1. LaPtSiZn2 (#44): r²SCAN N(E_F) including spin-orbit coupling 0.48 per eV per atom, cohesive energy including spin-orbit coupling 4.05 eV per atom